compound	case	functional	remark	result
gaseous VMe3	name: trimethylvanadium	binary-encounter-Bethe (BEB) theory on G0W0 levels//ωB97X-D3(BJ)	not checked against measurements	peak total electron-impact ionization cross section 14.9 Å²; electron energy at the peak of the ionization cross section 71 eV
gaseous NiCl2(C2H4)	name: dichloro(ethylene)nickel	binary-encounter-Bethe (BEB) theory on G0W0 levels//ωB97X-D3(BJ)	not checked against measurements	peak total electron-impact ionization cross section 14.9 Å²; electron energy at the peak of the ionization cross section 80 eV
gaseous Rh(C5Me5)(C2H4)	name: (ethylene)(pentamethylcyclopentadienyl)rhodium	binary-encounter-Bethe (BEB) theory on G0W0 levels//ωB97X-D3(BJ)	not checked against measurements	peak total electron-impact ionization cross section 41.7 Å²; electron energy at the peak of the ionization cross section 70 eV
gaseous SbO2F	name: fluorodioxoantimony	binary-encounter-Bethe (BEB) theory on G0W0 levels//ωB97X-D3(BJ)	this method missed its lab check	peak total electron-impact ionization cross section 7.87 Å²
gaseous Te(NH2)(NEtMe)	name: amido(ethylmethylamido)tellurium	binary-encounter-Bethe (BEB) theory on G0W0 levels//ωB97X-D3(BJ)	this method missed its lab check	peak total electron-impact ionization cross section 20.0 Å²
gaseous TiHF3	name: trifluorohydridotitanium	binary-encounter-Bethe (BEB) theory on G0W0 levels//ωB97X-D3(BJ)	not checked against measurements	peak total electron-impact ionization cross section 7.09 Å²; electron energy at the peak of the ionization cross section 110 eV
gaseous Sn(CH2tBu)Cl3	name: trichloro(neopentyl)tin	binary-encounter-Bethe (BEB) theory on G0W0 levels//ωB97X-D3(BJ)	this method missed its lab check	peak total electron-impact ionization cross section 27.8 Å²
gaseous BH2(OH)	name: hydroxyborane	binary-encounter-Bethe (BEB) theory on Hartree-Fock orbitals with an ωB97M-V threshold	this method missed its lab check	peak total electron-impact ionization cross section 4.20 Å²
gaseous C(OH)	name: hydroxocarbon	binary-encounter-Bethe (BEB) theory on Hartree-Fock orbitals with an ωB97M-V threshold	this method missed its lab check	peak total electron-impact ionization cross section 3.61 Å²
gaseous Sn(CH2SiMe3)Cl3	name: trichloro(trimethylsilylmethyl)tin	binary-encounter-Bethe (BEB) theory on G0W0 levels//ωB97X-D3(BJ)	this method missed its lab check	peak total electron-impact ionization cross section 29.3 Å²
gaseous S(OH)(OEt)	name: ethoxo(hydroxo)sulfur	binary-encounter-Bethe (BEB) theory on Hartree-Fock orbitals with an ωB97M-V threshold	this method missed its lab check	peak total electron-impact ionization cross section 11.6 Å²
gaseous Sn(hmds)	name: (bis(trimethylsilyl)amido)tin	binary-encounter-Bethe (BEB) theory on G0W0 levels//ωB97X-D3(BJ)	this method missed its lab check	peak total electron-impact ionization cross section 33.7 Å²
gaseous Co2(CO)8	name: dicobalt octacarbonyl	binary-encounter-Bethe (BEB) theory on G0W0 levels//ωB97X-D3(BJ)	not checked against measurements	peak total electron-impact ionization cross section 31.4 Å²; electron energy at the peak of the ionization cross section 101 eV